DFT results

Stillinger-Weber (force field) run on CdZnS2 (P-4m2), -1% biaxial strain parallel to (110) finished: energy relative to the unstrained structure = 1.585 meV atom⁻¹, average of the two in-plane principal stresses (tension taken as positive) = -1.183 GPa
PET-OMat-S (machine-learned potential) run on GaAl4Sb5 (Cm), -1.2% biaxial strain parallel to (100) finished: energy relative to the unstrained structure = 2.873 meV atom⁻¹, average of the two in-plane principal stresses (tension taken as positive) = -1.255 GPa
PET-OMat-S (machine-learned potential) run on HfTiSi4 (Amm2), -1.2% [100] uniaxial strain finished: energy relative to the unstrained structure = 1.469 meV atom⁻¹, uniaxial tensile stress (negative in compression) = -2.517 GPa
PET-MAD-S 1.6 (machine-learned potential) run on Ge2SiC (P3m1), +1.5% biaxial strain parallel to (0001) finished: energy relative to the unstrained structure = 4.793 meV atom⁻¹, average of the two in-plane principal stresses (tension taken as positive) = 3.037 GPa
GFN1-xTB (tight binding) run on α-Si3N4 (P31c), -2.25% biaxial strain parallel to (0001) finished: energy relative to the unstrained structure = 12.81 meV atom⁻¹, average of the two in-plane principal stresses (tension taken as positive) = -8.045 GPa
SevenNet-l3i5 (machine-learned potential) run on BaFe2HfO6 (R3), -1% biaxial strain parallel to (10-10) finished: energy relative to the unstrained structure = 1.533 meV atom⁻¹, average of the two in-plane principal stresses (tension taken as positive) = -1.985 GPa
r²SCAN run on Mg6CdZnO8 (P2/m), +0.5% biaxial strain parallel to (010) finished: energy relative to the unstrained structure = 0.467 meV atom⁻¹, average of the two in-plane principal stresses (tension taken as positive) = 1.796 GPa
r2SCAN+D3(BJ) run on CaFCl (P4/nmm), +1.5% biaxial strain in the (001) plane finished: energy relative to the unstrained structure = 1.735 meV atom⁻¹, average of the two in-plane principal stresses (tension taken as positive) = 1.254 GPa
rigid-ion Morse (force field) run on MgZnO2 (R-3m), -1% uniaxial strain along [0001] finished: energy relative to the unstrained structure = 0.817 meV atom⁻¹, uniaxial tensile stress (negative in compression) = -2.801 GPa
LAK run on Ta2VN3 (P-6), -2.25% biaxial strain in the (0001) plane, other dimensions held finished: energy relative to the unstrained structure = 26.29 meV atom⁻¹, average of the two in-plane principal stresses (tension taken as positive) = -17.71 GPa
GFN1-xTB (tight binding) run on GeSi5N8 (R-3m), +1.5% biaxial strain in the (0001) plane finished: energy relative to the unstrained structure = 6.797 meV atom⁻¹, average of the two in-plane principal stresses (tension taken as positive) = 7.658 GPa
r²SCAN run on polar orthorhombic ZrO2, under uniaxial strain of +2.4% in the [100] direction, other dimensions fixed finished: energy relative to the unstrained structure = 6.176 meV atom⁻¹, uniaxial tensile stress (negative in compression) = 7.208 GPa
PET-OMat-S (machine-learned potential) run on HfZrO4 (P-4m2), +3.6% shear strain between [001] and [110] finished: energy relative to the unstrained structure = 0.598 meV atom⁻¹, shear stress τ = 0.487 GPa
GFN1-xTB (tight binding) run on In8P7As (R3), -2.4% [0001] uniaxial strain finished: energy relative to the unstrained structure = 3.468 meV atom⁻¹, uniaxial tensile stress (negative in compression) = -1.876 GPa
PET-OMat-S (machine-learned potential) run on In2GaBAs4 (I-4), +2% biaxial strain parallel to (100) finished: energy relative to the unstrained structure = 5.727 meV atom⁻¹, average of the two in-plane principal stresses (tension taken as positive) = 1.939 GPa
GGA-PBEsol run on ScGaO3 (R3c), under uniaxial strain of -3% in the [0001] direction, other dimensions fixed finished: energy relative to the unstrained structure = 8.062 meV atom⁻¹, uniaxial tensile stress (negative in compression) = -7.696 GPa